W(001)/o-Hf₀.₅Zr₀.₅O₂/W(001) heterostructure with excess O at an areal density of 6.0 nm⁻², Zr atom (bonded to 7 O at 2.06 to 2.28 Å; bonded to the added O; 2.7 Å into the orthorhombic Hf0.5Zr0.5O2 from the electrode's outer plane that the polarization points towards) at interstitial O (1.9 Å into the orthorhombic Hf0.5Zr0.5O2 from the electrode's outer plane that the polarization points towards) in a stack by PBEsol ΔSCF on r2SCAN geometries (remark: atoms' shifts narrowly missed their lab check; one small model of the interface; the stack has a lower, rebuilt form; includes a wider rearrangement of the stack; without the defect, a final state screened by an electron from the metal, up to 1 eV under the poorly screened one; a final state screened by an electron from the metal, up to 1 eV under the poorly screened one) => Zr 3d CLS vs. the same atom with the defect absent -0.07 eV, initial-state contribution to the Zr 3d core-level shift relative to the same atom without the defect -0.31 eV, final-state contribution to the Zr 3d core-level shift relative to the same atom without the defect 0.24 eV
orthorhombic Hf0.5Zr0.5O2(100) on amorphous SiO2, Zr atom (bonded to 1 H at 2.04 Å and 6 O at 2.05 to 2.28 Å; bonded to the added H; 1.4 Å into the orthorhombic Hf0.5Zr0.5O2 from the interface) at an O vacancy with added 2 H (charge 0; 0.3 Å into the amorphous SiO2 from the interface) in a stack by r2SCAN ΔSCF on HSE06 geometries (remark: atoms' shifts narrowly missed their lab check; one small model of the interface; the alloy is an ordered stand-in; atoms move off their sites) => Zr 3d CLS vs. the same atom with the defect absent -0.14 eV
a-ZrO₂/a-Al₂O₃ stack, Zr atom (bonded to 6 O at 2.06 to 2.33 Å and 1 Al at 3.19 Å; 2.3 Å from the defect's centre; 0.6 Å into the amorphous ZrO2 from the interface) at an O vacancy (charge 0; 0.9 Å into the amorphous Al2O3 from the interface) in a stack by HSE06 ΔSCF (remark: atoms' shifts narrowly missed their lab check; one small model of the interface; includes a wider rearrangement of the stack) => Zr 3d BE shift (reference: mean peak position inside the amorphous ZrO₂, defect absent) -0.40 eV
monoclinic ZrO₂ (P2₁/c), Ge-N pair (Ge(Zr)–N(O)), charge +3, on the O site with 3 Zr at 2.05 to 2.16 Å, atom: Zr with 6 O at 2.03 to 2.25 Å and 1 N at 2.50 Å, 2.3 Å from the defect by PBEsol ΔSCF on r2SCAN geometries (remark: such values missed their lab check, which had only other elements) => Zr 3d XPS chemical shift relative to the defect-free host 0.53 eV
cubic Sc₂O₃ (Ia3̄), Mg-Zr pair (Mg(Sc)–Zr(Sc)), charge 0, on the Sc site with 6 O at 2.12 Å and the Sc site with 6 O at 2.08 to 2.16 Å, atom: Zr with 6 O at 2.05 to 2.15 Å, part of the defect by PBEsol ΔSCF on r2SCAN geometries (remark: such values missed their lab check, which had only other elements) => Zr 3d core-level binding energy shift relative to substitutional Zr on the Sc site in charge state +1 -0.30 eV
monoclinic HfO₂ (P2₁/c), F-Zr pair (F(O)–Zr(Hf)), charge +1, on the O site with 3 Hf at 2.04 to 2.14 Å, atom: Zr with 6 O at 2.04 to 2.22 Å and 1 F at 2.30 Å, part of the defect by HSE06 ΔSCF on r2SCAN geometries (remark: such values missed their lab check, which had only other elements) => Zr 3d core-level binding energy shift relative to substitutional Zr on the Hf site in charge state 0 0.45 eV
(010)-oriented monoclinic ZrO₂ between two (001)-oriented TiN electrodes, Zr atom (bonded to 4 O at 2.02 to 2.17 Å and 1 N at 2.22 Å; 2.0 Å from the defect's centre; 2.3 Å into the monoclinic ZrO2(010) from the electrode's outer plane) at an O vacancy (2.0 Å into the monoclinic ZrO2(010) from the electrode's outer plane) in a stack by r2SCAN ΔSCF (remark: atoms' shifts narrowly missed their lab check; one small model of the interface; the stack has a lower, rebuilt form; the stack's own moments are left out; without the defect, a final state screened by an electron from the metal, up to 1 eV under the poorly screened one; a final state screened by an electron from the metal, up to 1 eV under the poorly screened one) => Zr 3d CLS vs. the same atom with the defect absent -0.30 eV